r2SCAN+rVV10 predicts that InF3 (space group R-3c, No. 167) has a splitting between the top two valence bands at the VBM of 0.00 eV, a closest approach in energy of the top valence band to the next lower band around the VBM of 0.00 eV, an energy separation between the CBM and the opposite-spin conduction band edge of 0.00 eV and an abs(E_v↑ − E_v↓) of 0.00 eV.
r2SCAN gives Rb2HgF4 (space group I4/mmm) a splitting between the top two valence bands at the VBM of 0.23 eV, a minimum energy separation to the next conduction band for states near the CBM of 3.74 eV and a closest approach in energy of the top valence band to the next lower band around the VBM of 0.16 eV.
r2SCAN+rVV10 predicts that SbO5As (space group P212121, No. 19) has a splitting between the top two valence bands at the VBM of 0.00 eV, a minimum energy separation to the next conduction band for states near the CBM of 1.70 eV, a closest approach in energy of the top valence band to the next lower band around the VBM of 0.00 eV, an energy separation between the CBM and the opposite-spin conduction band edge of 0.00 eV and an abs(E_v↑ − E_v↓) of 0.00 eV.
r2SCAN+rVV10 gives Cd2HgF6 (space group P-3m1, No. 164) a splitting between the top two valence bands at the VBM of 0.00 eV, a minimum energy separation to the next conduction band for states near the CBM of 2.48 eV and a closest approach in energy of the top valence band to the next lower band around the VBM of 0.00 eV.